Simulation summary

Compound & Space group & Theory & Result \\
\hline
orthorhombic SrCoGa$_2$ & #63 & r2SCAN & magnetic moment per atom 0.0 μB/atom \\
tetragonal Sc$_4$IrZn$_3$ & #123 & r2SCAN & density of states at the Fermi energy including spin-orbit interaction 0.65 per eV per atom; atomization energy per atom with SOC 3.96 eV per atom \\
monoclinic Sr$_9$Cu$_2$Zn$_4$O$_{14}$ & #12 & r2SCAN & elastic stiffness C11 174 GPa; elastic stiffness C12 67.5 GPa; elastic stiffness C13 57.4 GPa; elastic stiffness C22 156 GPa; elastic stiffness C23 65.6 GPa; elastic stiffness C33 132 GPa \\
Sc2RuCuGa4 & Amm2 & r2SCAN & ρ × λ (worst axis) 25.5 ×10⁻¹⁶ Ω m² \\
K3Sr2IrO6 & C2/m & r2SCAN & mean atomic volume 16 A^3/atom \\
Cs2Mg2Te2Se & C2/m & r²SCAN+rVV10 & hole mass along the b-axis 0.96 m_e; hole mass 20° off the ab-plane normal 3.9 m_e; hole effective mass along [10$\bar{1}$] 38 m_e \\
hexagonal ordered Hf$_{0.5}$Zr$_{0.5}$Sb$_{0.5}$P$_{0.5}$ & #186 & r2SCAN & ε′(633 nm) 4.2; imaginary permittivity ε″ at 633 nm 14 \\
trigonal SrSnWO$_6$ & #163 & r2SCAN & minimum tungsten–oxygen bond distance d$_{min}$ 1.93 Å; minimum tin–oxygen bond distance d$_{min}$ 2.06 Å; minimum strontium–oxygen bond distance d$_{min}$ 2.56 Å \\
monoclinic C$_{16}$H$_{12}$MnN$_8$ & #15 & r²SCAN+rVV10 & 3d orbital population per Mn atom (occupied states) 5.2; occupied Mn 3d band centre relative to the VBM -1.90 eV; 2p orbital population per C atom (occupied states) 2.5; occupied C 2p band centre relative to the VBM -5.74 eV; 2p orbital population per N atom (occupied states) 3.4; occupied N 2p band centre relative to the VBM -4.72 eV \\
ZnBeSe2 & Cm & r2SCAN & elastic stiffness C44 47.8 GPa; elastic stiffness C55 42.5 GPa; elastic stiffness C66 31.8 GPa; elastic stiffness C15 4.0 GPa; elastic stiffness C25 9.6 GPa; elastic stiffness C35 -14.4 GPa \\
monoclinic BaLa$_5$S$_6$ & #12 & r²SCAN+rVV10 & minimum lanthanum–sulfur bond distance d$_{min}$ 2.89 Å; minimum barium–sulfur bond distance d$_{min}$ 3.05 Å \\
Zr2Ni2Rh4B & I4/mmm & r2SCAN & site-projected magnetic moment of Ni 0.15 Bohr magnetons; site-projected magnetic moment of Rh 0.05 Bohr magnetons \\